DFT results

S in place of one Si atom 2.1 Å below the Sc-terminated ScSi(010) surface, axes c < a < b | BEEF-vdW on rescaled rev-vdW-DF2 geometries (remark: the same calculation in rev-vdW-DF2 missed its lab check on pure metals; run without spin, though it may be magnetic) | E_sub (S from H2S(g) − H2(g), Si to Si(s)) -0.68 eV
amorphous Ru50Ti50 with one Ti atom replaced by Li, mean value over the sites sampled | r²SCAN (remark: not checked against measurements; a learned potential made the glass; only 1 site gave a value) | substitution energy relative to bulk Li and bulk Ti 1.45 eV
H in place of one Cu atom 1.2 Å below the Cu(110) surface, H sits at the side of the vacancy, whose formation is included | r²SCAN+rVV10 on rescaled rev-vdW-DF2 geometries (remark: the same calculation in rev-vdW-DF2 missed its lab check on pure metals; metastable, as a structure with a displaced host atom lies lower) | substitutional formation energy of H on the Cu site relative to ½ H2(g) and bulk Cu 0.84 eV | energy change on moving the impurity to this site from an equivalent site 3.7 Å below the surface -0.50 eV
substitutional Pd at a site 1.4 Å below the Mo(100) surface | BEEF-vdW on rescaled rev-vdW-DF2 geometries (remark: the same calculation in rev-vdW-DF2 missed its lab check on pure metals) | formation energy of substitutional Pd on the Mo site (referenced to the elemental solids) 0.67 eV | energy change on moving the impurity to this site from an equivalent site 4.6 Å below the surface -0.22 eV
Si-terminated hexagonal MoSi2(10-11) surface with one Si atom 4.5 Å below it replaced by Pd | RPBE on rescaled rev-vdW-DF2 geometries (remark: the same calculation in rev-vdW-DF2 missed its lab check on pure metals) | formation energy of substitutional Pd on the Si site (referenced to the elemental solids) 1.39 eV
one Pd_Si substitutional defect at 5.4 Å depth under the C49-TiSi2(021) surface with Si termination, cell axes ordered a < c < b | rev-vdW-DF2 (remark: this method missed its lab check on pure metals; the real surface would probably be partly covered by its own adatoms) | formation energy of substitutional Pd on the Si site (referenced to the elemental solids) 0.59 eV
Pd substituting for one Si atom at a depth of 0.4 Å in Si-terminated NbSi2(10-12) | RPBE on rescaled rev-vdW-DF2 geometries (remark: the same calculation in rev-vdW-DF2 missed its lab check on pure metals) | formation energy of substitutional Pd on the Si site (referenced to the elemental solids) 0.44 eV | energy change on moving the impurity to this site from an equivalent site 4.1 Å below the surface -0.96 eV
Si-terminated CoSi2(111) slab with one Pd atom substituted for Si in its uppermost atomic plane | r²SCAN+rVV10 on rescaled rev-vdW-DF2 geometries (remark: the same calculation in rev-vdW-DF2 missed its lab check on pure metals; the thin clean slab is slightly more stable with its upper planes slid) | formation energy of substitutional Pd on the Si site (referenced to the elemental solids) 1.17 eV | energy change on moving the impurity to this site from an equivalent site 6.1 Å below the surface 0.13 eV
amorphous TaC with one Ta atom replaced by Ge, mean value over the sites sampled | r²SCAN (remark: not checked against measurements; a learned potential made the glass) | substitution energy relative to bulk Ge and bulk Ta 3.64 eV
single I-for-Si substitution 0.7 Å under the mixed Si–Ti termination of TiSi(210), b < c < a setting, I moves off the lattice site on relaxation | rev-vdW-DF2 (remark: this method missed its lab check on pure metals) | substitution energy of I for Si (I referenced to gas-phase HI minus ½ H2, Si to solid Si) -0.05 eV | energy change on moving the impurity to this site from an equivalent site 5.0 Å below the surface -3.65 eV
amorphous WSi2 with one W atom replaced by Re, mean value over the sites sampled | RPBE on r²SCAN geometries (remark: not checked against measurements; a learned potential made the glass) | substitution energy relative to bulk Re and bulk W -0.23 eV
amorphous Ti42Si8N50 with one Ti atom replaced by Hf, mean value over the sites sampled | PBEsol on r²SCAN geometries (remark: not checked against measurements; a learned potential made the glass) | substitution energy relative to bulk Hf and bulk Ti 0.09 eV
Ir_Co defect 2.1 Å beneath the Al/Co-terminated (110) surface of CoAl | BEEF-vdW on rescaled rev-vdW-DF2 geometries (remark: the same calculation in rev-vdW-DF2 missed its lab check on pure metals) | reaction energy for substituting Ir for Co, consuming solid Ir and forming ferromagnetic solid Co -0.62 eV | energy change on moving the impurity to this site from an equivalent site 4.1 Å below the surface -0.01 eV
Sc in place of one Si atom 0.4 Å below the Si-terminated TaSi2(10-12) surface | BEEF-vdW on rescaled rev-vdW-DF2 geometries (remark: the same calculation in rev-vdW-DF2 missed its lab check on pure metals) | formation energy of substitutional Sc on the Si site (referenced to the elemental solids) 0.03 eV | energy change on moving the impurity to this site from an equivalent site 4.2 Å below the surface -1.34 eV
Ni/Si-terminated NiSi(010) with one Si atom in the outermost plane replaced by Mg, lattice constants ordered b < a < c | rev-vdW-DF2 (remark: this method missed its lab check on pure metals) | formation energy of substitutional Mg on the Si site (referenced to the elemental solids) -0.34 eV | energy change on moving the impurity to this site from an equivalent site 5.0 Å below the surface -1.09 eV
Ta on Ti's site in amorphous TiB2, mean over sites | PBEsol on r²SCAN geometries (remark: not checked against measurements; a learned potential made the glass) | substitution energy relative to bulk Ta and bulk Ti 0.56 eV